Calculated properties

formula; space group; case; functional; remark; semi-local DFT electron affinity (EA) [eV]; VBM depth below vacuum (semi-local functional) [eV]
InHgPSe; No. 160; (11-20) slab; r2SCAN+rVV10; -; 5.16; 5.39
Ti3La4O12; No. 148; (0001) slab; r²SCAN; -; 1.92; 5.42
ilmenite-type ZnSiO3; R-3; (0001) surface; r²SCAN; -; 1.46; 6.16
cubic double perovskite lead magnesium tungstate; -; (110) slab; r²SCAN; "about 1.1 eV less on a face of like energy; the crystal distorts in a learned potential"; 3.75; 6.61
scheelite calcium tungstate; -; (001) slab; r2SCAN+U; -; 3.23; 7.91
SnAg2Te2S; No. 36; (100) slab; r2SCAN+rVV10; -; 4.68; 4.95
Mg2Al2Se3S2; P-3m1; (0001) surface; r2SCAN+rVV10; -; 3.09; 5.07
BiK3Te3; No. 198; (110) slab; r2SCAN+rVV10; -; 3.33; 5.08
Be2CdTe3; No. 43; (010) slab; r2SCAN+rVV10; -; 3.11; 5.41
SmCrO3; Pnma; (121) surface; r²SCAN; 4f levels left out; 2.86; 5.36
CuAlTeSe; Cc; (010) surface; r2SCAN+rVV10; -; 3.69; 5.23
SnCdAg2SeS3; No. 8; (111) slab; r2SCAN+rVV10; a learned potential puts a cut that couldn't be used 0.15 J/m² lower; 5.23; 5.71
thorium oxyselenide; No. 129; (001) slab; r2SCAN+rVV10; -; 5.04; 6.18
molybdenum oxytrifluoride; No. 44; (100) slab; r2SCAN+rVV10; -; 5.94; 7.17
Ba4LiSb3O12; No. 229; (100) slab; r2SCAN+rVV10; -; 1.81; 4.30
Cu2BaO2; No. 141; (100) slab; r²SCAN; -; 1.88; 3.48